Calculated properties

At the ωB97M-V//ωB97X-D3(BJ) level, the dissociative (e,2e) reaction of gas-phase HBr yielding Br⁺ and atomic H (remark: not checked against measurements) shows a thermochemical onset at 0 K of 15.33 eV. According to PBE0-D3(BJ)/SMD//B3LYP-D4, Ge–Ge bond rupture on H₂O attack in aqueous medium (germanium represented by the cluster GeH(OH)₂–GeH₃) (model with 3 extra explicit waters, reacting directly in pure water without forming an adduct) (remark: this method missed its lab check; ωB97M-V's barriers for Ge and SiGe are far above those from measured etch rates) has a Δ‡G at 25 °C (greatest increase from the reactants or any preceding local minimum) of 139.5 kJ mol⁻¹ and a log10 of the Eyring rate constant per bond (s⁻¹) in pure water at 25 °C of -11.6. At the DFT-r2SCAN level, an In atom (with a share of the trapped electrons; neighbours O at 2.32, 2.37 and 2.51 Å; nearest metal Zn at 3.05 Å; 3.56 Å from the defect) at interstitial H (charge -1; as a hydroxyl; nearest metals Ga at 2.4 Å, In at 2.6 Å, Ga at 2.7 Å, Zn at 2.8 Å and In at 3.3 Å) in non-crystalline InGaZnO₄ (remark: not checked against measurements; a learned potential made the glass; it may ionize in a larger cell; metals trap two of the electrons, and in HSE06 such forms are almost never as stable as charge +1; without the cell's charged background, about 0.2 eV higher per unit of positive charge; with the core hole its sign may differ) shows an initial-state In 1s binding energy relative to the average for indium in the defect-free film of 0.28 eV and an In 1s binding energy shift in the initial-state approximation, relative to the same atom without the defect of -0.37 eV. At the transition-state theory on r2SCAN+rVV10 level, the reaction Si-CH3 + HCl → Si-Cl + CH4 of one molecule with one Si-CH3 bond in organosilicate glass (SiCOH) in porous form (methyl:Si = 2:3, cell formula Si₂₇C₁₈O₄₅H₅₄) (one bond chosen as representative, 1.84 Å long, coordination 3 O + 1 C at the attacked Si and 3 H + 1 Si at the leaving C, angles to the bond at that C 111°, 111°, 112°) (remark: not checked against measurements; the glass is a bond-switching model; may be several orders of magnitude too high; no tunnelling or back reaction) shows a log₁₀ of the elementary-step rate constant in s⁻¹ once the molecule has reached the bond, at 25 °C of -21.3 and a log10 of the rate in s⁻¹, normalized per bond, at the equilibrium gas loading for 1 bar and 25 °C of -23.4. According to DFT-r2SCAN, interstitial oxygen at the commensurate interface between C54-phase TiSi₂(001) and titanium-terminated TiN(111) (one solute per 1.38 nm² of interface, 7:19 surface-cell match, rotation angle 4.2°, TiN under -3.1% and -3.6% in-plane strain, a shortest, c longest) (remark: this method missed its lab check; an idealized interface, with no sites tried inside the TiN; may not be fully relaxed; the host has moments that may be an artifact; the interface was relaxed in a higher electronic state; the conductor would break within itself first) has a ΔW_sep per solute atom (Rice-Wang), solute on the TiN fracture surface, negative for embrittlement of -1.69 eV and a solute-induced change in the work of separation per unit area, with the solute left on the TiN fracture surface of -0.20 J m-2. According to ωB97X-D3(BJ), the reactant complex of the gas-phase ligand exchange Ni(tmeda)Cl2 + AlH(CH3)2 → NiH(tmeda)Cl + Al(CH3)2Cl (triplet; tmeda: tetramethylethylenediamine) has an Al-Cl bond distance (bond that forms during the reaction) of 2.38 Å and an Al-Cl Mayer bond order (bond formed by the reaction) of 0.52. According to PBEsol ΔSCF on HSE06 geometries, an O atom (bonded to 3 Ga at 1.88 to 2.00 Å; 2.9 Å from the defect's centre; 4.8 Å into the amorphous InGaZnO4 from the interface) at an O vacancy (charge 0; 6.5 Å into the amorphous InGaZnO4 from the interface) in a stack of amorphous HfO₂ on an amorphous InGaZnO₄ substrate (remark: atoms' shifts narrowly missed their lab check; one small model of the interface) has a ΔEB(O 1s) referenced to the average line position inside the a-InGaZnO₄ layer without the defect of 0.65 eV, an initial-state O 1s CLS vs. the mean line of the defect-free a-InGaZnO₄ interior of 0.69 eV and a core-hole relaxation contribution to the O 1s chemical shift vs. the defect-free a-InGaZnO₄ interior average of -0.04 eV. According to LDA + Kubo-Greenwood on PBEsol geometries, randomly placed W vacancies in WSi2 (I4/mmm) (12.2 per 100 lattice sites, or 37% of the W sites, atoms at rest, averaged over directions) (remark: not checked against measurements; over 15% unsure, as the sampled cells differ; the true value may be far higher, owing to localization; the host has few or slow carriers, so it may be off severalfold; many defects may have changed form on relaxing; a cell changed shape, which a film might not allow) has a residual (zero-temperature) resistivity of 419 μΩ-cm and a ρ_res/c (c = defect concentration) of 34 μΩ cm per % of sites. At the r2SCAN on rescaled PBEsol geometries level, a freestanding 0.59-nm-diameter nanowire oriented along the [100] direction of cobalt (Fm-3m) (9-atom cell, competing spin state with max. moment magnitude 2.16 μ_B and Σm_i = 18.31 μ_B) (remark: not checked against measurements; another spin state competes) shows a G_ball/A (300 K, transport along the wire) of 1.41 ×10¹⁵ S/m². At the r2SCAN ΔSCF level, the complex formed by the gallium vacancy and an arsenic-on-gallium antisite in zinc-blende gallium arsenide (charge -1, atom: Ga with 4 As at 2.42 to 2.48 Å, 3.9 Å from the defect) (remark: such values missed their lab check, which had only other elements; one k-point can split like atoms by about 0.3 eV) shows a Ga 2p core-level shift relative to the perfect crystal of -0.50 eV, an initial-state contribution to the Ga 2p core-level shift relative to the perfect crystal of -0.49 eV and a final-state contribution to the Ga 2p core-level shift relative to the perfect crystal of -0.01 eV. According to rev-vdW-DF2, the surface reaction SiClCH₂CHCH₂* → SiCH₂CHCH₂* + Cl* on the Ni-terminated δ-Ni₂Si(100) surface (axes b < a < c) has a stretched Si-Cl bond length in the TS geometry (bond breaking) of 2.52 Å, an abs(ν_imag) at the TS, rigid slab of 31 cm-1, a q_ads(TS), net Bader charge of -0.05 e and a ZPE correction to the forward barrier of -0.02 eV. According to PBE0-D3(BJ), the gas-phase reaction Al(iPr-amd)Cl2 → AlHCl2 + CH3CH(CH3)NC(CH3)NC(CH3)CH3 (iPr-amd: N,N'-diisopropylacetamidinate) (remark: a bond opens before this saddle, over an unknown barrier) has a ν_imag of the transition state (magnitude) of 380 cm-1, a stretched C-H bond length in the TS geometry (bond breaking) of 1.768 Å, a stretched Al-N bond length in the TS geometry (bond breaking) of 3.035 Å and a transition-state Al–H distance for the bond being formed of 1.622 Å. At the scalar-relativistic r2SCAN level, an isolated neutral O–Mn atom pair (vs. Ecm, classical scattering on the repulsive part of V(r), lowest state found) (remark: not checked against measurements) shows a momentum-transfer cross section at 100 eV of 1.95 Å², a momentum-transfer cross section at 300 eV of 1.16 Å², a momentum-transfer cross section at 1000 eV of 0.582 Å² and a momentum-transfer cross section at 3000 eV of 0.247 Å². At the rev-vdW-DF2 level, CCHCHCHC surface species on an Al₃Ti(110) slab with aluminum termination shows an adsorbate net charge from Bader charge analysis of -3.92 e, an adsorbate-induced work function change, one adsorbate per 1.4 nm² of -0.26 eV and a highest harmonic vibrational frequency of the adsorbate of 3073 cm-1. At the ωB97M-V//r2SCAN+rVV10 level, bis(cyclopentadienyl)dimethylhafnium adsorbed on a-Si₃N₄ with an areal density of 4.3 per nm² for NH₂ and 4.3 per nm² for NH (1.16 nm² supercell) (remark: not checked against measurements; one patch of a glass that a learned potential made; the slab has a lower form) shows an adsorption energy for molecular (undissociated) adsorption, negative if favorable of -0.98 eV. At the DFT-r2SCAN level, ScRhGe (P-62m) (r2SCAN-optimized geometry) shows a vF (Fermi-surface average) of 6.08 ×10⁵ m/s. According to RPBE//rev-vdW-DF2, the reaction MoH2(EtCp)2(g) + 4 CH3CH2OH(g) → Mo(s) + 4 CH3CHO(g) + 7 C2H4(g) (remark: this method missed its lab check, putting depositions too far uphill) has a reaction energy (electronic) of 3.94 eV, a ΔG at 200 °C with each gas at 1 bar of -1.66 eV, a ΔG at 300 °C with each gas at 1 bar of -2.70 eV and a ΔG at 400 °C with each gas at 1 bar of -3.72 eV. At the r2SCAN+rVV10 level, TaCl5 adsorbed on amorphous SiO2 with 4.1 OH per nm² (1.45 nm² cell) (remark: one patch of a glass that a learned potential made; the slab has a lower form) shows a d(Ta_ads–O_surf), shortest of 2.24 Å, a d(Cl_ads–H_surf), shortest of 2.37 Å, a maximum relative elongation of the molecule's Ta–Cl bonds on adsorption of 4 % and a net QTAIM (Bader) charge of the adsorbed species of -0.06 e. At the PBE0-D3(BJ)//ωB97X-D3(BJ) level, the gas-phase conversion of SiF₄ to SiClF₃ via protonolysis by HCl with release of HF (remark: the same calculation in ωB97M-V missed its lab check on activation energies) shows an activation enthalpy at 298 K relative to the separated reactants on the singlet surface of 144.3 kJ mol⁻¹. According to r2SCAN+rVV10, hydroxylated monoclinic HfO2(001), with 7.6 bridging OH per nm², after replacing 3.8 OH per nm² by F (1.05 nm² cell) has a broken back-bond count per simulation cell of 0.0. At the G₀W₀@r2SCAN + r2SCAN relaxation energies level, W on Ga's site in zinc-blende GaP (F-43m) (remark: spin-orbit coupling matters here, and is left out; less sure for a partly filled d or f shell; not converged with the cell's size; not checked against measurements) shows an acceptor level (0/1-) above Ev of 1.64 eV. According to LAK + Landauer transport, Cu substituting for Ru at the Σ5 (310)[001] symmetric tilt grain boundary in CsCl-type RuAl (1.18 solute atoms per nm²) (remark: the same calculation in r2SCAN missed its lab check on pure metals' clean boundaries; the solute hardly binds there; the solute's site lies off the boundary plane; may not be converged) has a solute-induced increase in specific grain boundary resistance of -0.25 fΩ m², a resistance–area product (RA) of 2.32 fΩ m², a mean reflection coefficient for electrons of 75.1 % and a Landauer G/A of 0.3234 ×10¹⁵ S/m². At the CCSD(T)//ωB97X-D3(BJ) level, the fragmentation of gaseous RhF₂(NH₂) into RhF₂ and NH₂⁻ upon electron capture (remark: not checked against measurements; a ground state's spin is unsure) shows a thermochemical onset at 0 K of 1.17 eV. According to RPBE on r2SCAN geometries, Li on Ir's site at the intrinsic stacking fault on (111) in Ir (Fm-3m) (remark: not checked against measurements) has a segregation energy at the site closest to the fault plane (negative = bound) of -0.360 eV. According to B2GP-PLYP-D3(BJ)//ωB97X-D3(BJ), gaseous NbH2⁻ (quintet, anion of: niobium dihydride) (remark: the triplet is spin-contaminated, so the true gap may differ much) has an electronic energy difference (triplet minus quintet) of 0.37 eV. According to ωB97X-D3(BJ), gaseous FeCl2(CO)2 (name: dicarbonyldichloroiron) has a zero-point vibrational energy (ZPVE) of 0.447 eV, a lowest harmonic vibrational frequency of 39 cm-1 and a max. harmonic vib. freq. of 2285 cm-1. At the binary-encounter-Bethe (BEB) theory on Hartree-Fock orbitals with an ωB97M-V threshold level, gaseous RhH2Cl (name: chlorodihydridorhodium) (remark: not checked against measurements; Hartree-Fock's electronic state may differ from DFT's; a species has a lower, rearranged form) shows a total electron-impact ionization cross section at 10 eV of 0.113 Å², a total electron-impact ionization cross section at 12 eV of 0.657 Å², a total electron-impact ionization cross section at 15 eV of 1.81 Å², a total electron-impact ionization cross section at 20 eV of 4.14 Å², a total electron-impact ionization cross section at 30 eV of 7.03 Å² and a total electron-impact ionization cross section at 50 eV of 9.28 Å². At the rev-vdW-DF2 level, the dissociation of adsorbed SiH₂Cl₂ into adsorbed SiH₂Cl and Cl on the Si-terminated C54-TiSi₂(111) surface precovered with 3.7 N(CH₃)₂/nm² (surface cell area 1.36 nm²) (remark: the layer rearranges into a higher form than its reference, and a lower one may exist) shows a stretched Si-Cl bond length in the TS geometry (bond breaking) of 2.62 Å, an abs(ν_imag) at the TS, rigid slab of 120 cm-1, a q_ads(TS), net Bader charge of -0.82 e and a ZPE correction to the forward barrier of -0.05 eV. At the RPBE level, the Ru(0001)/β-Si₃N₄(0001) CSL heterointerface containing Mo (A = 1.58 nm² per solute, coincidence lattice of 25:3 surface meshes, azimuthal rotation 30°, Si₃N₄ strained by 2.6% and 2.6%) (remark: not checked against measurements; an idealized interface, with no sites tried inside the Si3N4) shows a ΔE_seg for the most stable segregation site, bulk Ru substitutional reference (negative = attractive) of -0.47 eV. At the optB88-vdW//rev-vdW-DF2 level, the reaction Co(CO)4* → Co(CO)3* + CO* on Si-terminated CoSi2(111) precovered with 16.1 Si per nm² (1.12 nm² cell) (remark: the same calculation in rev-vdW-DF2 missed its lab check on clean surfaces' barriers; the barrier may be too high, as the path starts above the reactants' lowest state; the top lies below the separated reactants or products) shows an activation barrier relative to the adsorbed reactant of 0.71 eV, a reverse barrier height, Eb,rev, from products at infinite separation on the surface of -0.07 eV and a TS energy vs. gas-phase reactant of -0.98 eV. At the LAK on r2SCAN geometries level, an O atom (bonded to 1 Ga and 2 Zn; 1.73 Å from the defect) at interstitial H (charge +1; as a hydroxyl; nearest metals Ga at 2.4 Å, Zn at 2.4 Å, Zn at 2.4 Å, Zn at 2.7 Å and Zn at 2.9 Å) in amorphous Ga-Zn mixed oxide with a molar Ga-to-Zn ratio of 1:2 (remark: such values missed their lab check; a learned potential made the glass; includes a lasting rearrangement of the glass) shows a ¹⁷O quadrupolar coupling constant C_Q of 3.43 MHz. According to DD-RSH-CAM, the carbon interstitial in rutile magnesium fluoride (P4₂/mnm) (remark: a lower state may be missing; this method missed its lab check) has a highest stable defect charge state of 4 e and a lowest stable charge state q of -4 e.